According to r²SCAN + T-matrix and Boltzmann transport, Li(C) in zinc-blende carborundum (Q = +1 e, N_unpaired = 2, Li shifted off the lattice site (quasi-interstitial with adjacent vacancy), free-carrier scattering omitted) (remark: this method missed its lab check on dopants that give free carriers; the defect's scattering is probably a little low; leaves out scattering by the defect's spin or reorientation; may not be converged in the phonon mesh; rough, as a distortion around the defect is nearly unstable) has a lattice thermal conductivity at 300 K (1e17 defects/cm³) of 499 W/(m K), a lattice thermal conductivity at 300 K (1e18 defects/cm³) of 456 W/(m K), a lattice thermal conductivity at 300 K (1e19 defects/cm³) of 298 W/(m K) and a lattice thermal conductivity at 300 K (1e20 defects/cm³) of 106 W/(m K).